Simulation summary

Within HISS+SOC, the Zr2TiO6(100) surface in #136 (t_film = 4.8 Å) is found to have a calculated band gap of 6.26 eV. YFeB in #129 was studied in hybrid DFT (HSE06), where its calculated band gap equals 0.00 eV.